Computed values

At the r2SCAN+rVV10 level, monoclinic YC$_7$I$_2$ in C2/m shows a crystal density of 4.12 g/cc, a decomposition energy ΔE$_d$ (compound minus competing phases) of 47 meV atom⁻¹, a crystal binding energy relative to isolated atoms of 6.56 eV per atom and a density of states at the Fermi energy of 0.12 per eV per atom.
At the r2SCAN+rVV10 level, orthorhombic SeO$_2$ (selenium dioxide) in Ama2 shows a crystal density of 4.42 g/cc, a decomposition energy ΔE$_d$ (compound minus competing phases) of 7 meV atom⁻¹ and a crystal binding energy relative to isolated atoms of 3.55 eV per atom. Experiment gives SeO2 (downeyite, P42/mbc) a density of 4.15 g/cm³.